Simulation summary

compound  space group  case  theory  result
Hf-Nb-Fe-Rh compound HfNbFe3Rh  R3m  -  r2SCAN  density 10.29 g/cm³; energy above competing phases 88 meV/atom; cohesive energy 5.61 eV/atom; states at Fermi level 0.49 per eV per atom
CdSb4Te4  P-3m1  -  r2SCAN+D4  shear modulus 16 GPa; Young's modulus 43 GPa
magnesium tungsten cobalt phosphide (MgW2CoP4)  P6_3/mmc  -  r2SCAN+rVV10  formation energy -0.47 eV/atom
manganese tin vanadium oxide (MnSnVO6)  P2/c  -  r2SCAN+U+rVV10  formation energy -2.10 eV/atom
Pt-Hg compound PtHg2  P4/mmm  (100) facet  RPBE  adsorption energy of OH by RPBE 0.90 eV; adsorption energy of OOH by RPBE 4.21 eV; adsorption energy of OH less that of OOH by RPBE -3.31 eV
Sc6ZnGaC2  Fm-3m  -  r2SCAN  shear modulus 71 GPa; Young's modulus 174 GPa
zinc blende cobaltous oxide  -  -  HSE06  calculated least direct gap 2.51 eV
B27 hafnium monoboride  -  spin-unpolarized  r2SCAN  volume 12.9 Å³/atom
diphosphorus pentaselenide (P2Se5)  P-1  spin-unpolarized  r2SCAN  calculated least direct gap 1.87 eV
Sr2RuO6I  P4/nmm  -  r2SCAN  volume 15.9 Å³/atom
Lu-Mn-Al compound LuMnAl  Imma  -  r2SCAN  net magnetic moment 0.00 μB/atom
scandium indium nitride (Sc2In2N3)  P3m1  -  r2SCAN  formation energy -1.22 eV/atom
Pb2ZrTiO6  I4mm  -  AFQMC on cohesion (with the RPA's size correction)  cohesive energy by AFQMC 6.01 eV per atom; share of the cohesive energy that comes from correlation 44 %
AlCrGeSe5  P2_1/c  -  r2SCAN+rVV10  calculated least direct gap 1.06 eV
Li6SrLa4V8O24  P2  -  r2SCAN  net magnetic moment 0.00 μB/atom
Be2AlPN4  I-42m  -  r2SCANh  volume 8.3 Å³/atom